Simulation summary

Q: What does rev-vdW-DF2 give for the band of the Hf-N stretch of NH bonded to Hf and N (mixed with the motion of the slab's own bonds; one mode per cell) at the reacting site after the step O-HfCl3* + Me2NNH2 → O-HfCl2(NHNMe2)* + HCl (earlier: HfCl4 binds at O-H and loses Cl as HCl) on α-cristobalite SiO2(101) surface with 4.9 single silanol groups per nm² (1.6 nm² supercell) (remark: not checked against measurements; the product may have lower forms; less sure, as it couples to atoms that were held)?
A: The infrared intensity I⊥ (per cell, field perpendicular to the surface plane) is 0.9 km/mol.